First-principles data

With PET-OMat-S (machine-learned potential), we obtain for Y2CoNi3Si3Ge [P-4m2] a formation energy referenced to the P-4m2 phases of Y2CoNi3Ge4 and Y2CoNi3Si4 of 8.236 meV/atom.